DFT results

La1 Pt1 Sn3 (No. 65), (010) surface plane, 2 Sn termination above Pt; r²SCAN; WF 4.98 eV
Dy1 In1 Mg1 (No. 189), (101̄0) surface plane, Dy1 In1 Mg1 termination above Mg; r²SCAN; WF 3.60 eV
Au4 Pd1 Sr1 (No. 187), (101̄0) surface plane, SrAu termination above Pd; r²SCAN; WF 3.32 eV
Ir6 O19 Sr4 (No. 197), (110) surface plane, SrO (out of SrO₂) termination above IrO₂; r²SCAN; WF 5.39 eV
Sr2Mn3Bi2O2 (I4/mmm), (112) surface, ending in Sr over Bi; r²SCAN; WF 3.35 eV
As2 Ba1 Sr1 (No. 189), (112̄0) surface plane, half a plane of Sr termination above 2 Sr; r²SCAN+rVV10; WF 2.32 eV
HfZrAu2Ga2 (P-6m2), (10-10) surface, ending in half a plane of Au over 2 Ga; r²SCAN; WF 4.28 eV
Sc3Hf2Si4 (P41212), (001) surface, ending in Sc over Si; r²SCAN; WF 4.14 eV
Ba8 Pt5 (No. 38), (031) surface plane, half a plane of Ba termination above Ba and Ba; r²SCAN; WF 2.41 eV
Ba3 Li1 O9 Ru2 (No. 63), (110) surface plane, Li₀.₅Ba (out of Li₂Ba₂) termination above O; r²SCAN; WF 3.77 eV
MgCu2-type LuAl₂, (100) surface plane, Lu termination above 2 Al; r²SCAN; WF 3.11 eV
Al4 C1 N3 Ti8 (No. 164), (0001) surface plane, Al termination above Ti, N, Ti, Al, Ti, N, Ti, Al and Ti; r²SCAN; WF 4.00 eV